ωB97M-V//r²SCAN+rVV10 run on clean (111) surface of bixbyite Y₂O₃, reaction YCl3(THF)* + 3 H* (on O) → Y vacancy holding 3 H + YCl3(THF)(g) at a top Y atom (originally bonded to 5 O), 1.94 nm² slab cell (remark: not checked against measurements; a state may be metastable) finished: energy required for desorption of the etch product = 7.06 eV